DFT results

Task: estimate the r2SCAN+U result for BeCo2OF4 [I41/amd].
Answer: E_f -2.44 eV atom⁻¹

Task: estimate the HSE06 result for silver metaborate [I-42d].
Answer: calculated minimum direct energy gap 3.33 eV

Q: What does PBE give for PrNiGe [Pnma]?
A: The E_f is -0.67 eV atom⁻¹.

Task: estimate the r2SCAN result for cubic Rb2AgSbCl6.
Answer: average volume per atom 30.0 Å3/atom

Task: estimate the PBE result for YPtAs [P63mc].
Answer: ρ 9.68 g/cm3, ΔE vs. competing phases 14 meV/atom, cohesive energy E_c 5.45 eV atom⁻¹ and density of states at the Fermi level 0.25 per eV per atom

Q: What does r2SCAN+rVV10 give for ordered Ba1.5Ca0.5AuBi [Pn-3m] (no spin)?
A: The modulus of rigidity (G) is 18 GPa and the Young's modulus is 46 GPa.

Task: estimate the r2SCAN result for MoCoSi [Cmcm].
Answer: net spin moment 0.00 μB/atom

Q: What does PBEsol+DMFT at 600 K with a fixed double counting give for Fe5Pd3B [P-62m] (double counting: fixed, kelvin: 600)?
A: The magnetic-ion contribution to the states at the poorer edge of the DMFT gap (0 if there is no gap or a wide band sets it) is 0.0 % and the DMFT lasting moment m averaged over the Fe sites is 2.2 μB.

Q: What does r2SCAN+U give for Rb5Co2F12 [P4/m]?
A: The ρ is 3.76 g/cm3 and the ΔE vs. competing phases is 19 meV/atom.

Q: What does r2SCAN give for TcMnAs [P4/nmm]?
A: The E_f is -0.28 eV atom⁻¹.

Task: estimate the HSE06 result for half-Heusler TiPdSn [F-43m].
Answer: calculated bandgap energy 0.74 eV

Q: What does r2SCAN+rVV10 give for SrBiO2Cl [P21/m] (no spin)?
A: The E_f is -2.27 eV atom⁻¹.

Q: What does r2SCAN+rVV10 give for Cs2La2CoS5 [Cmcm]?
A: The ρ is 4.11 g/cm3, the ΔE vs. competing phases is 25 meV/atom and the cohesive energy E_c is 4.87 eV atom⁻¹.

Task: estimate the HSE06 result for YCuS2 [P21/c].
Answer: calculated minimum direct energy gap 2.25 eV

Q: What does r2SCAN give for Gd4BiO4Br [P42/mmc]?
A: The average volume per atom is 19.9 Å3/atom.

Q: What does DD-RSH-CAM with spin-orbit coupling give for tetragonal bismuth oxybromide?
A: The calculated smallest vertical gap relative to the band gap E_g, both from DD-RSH-CAM is 0.32 eV.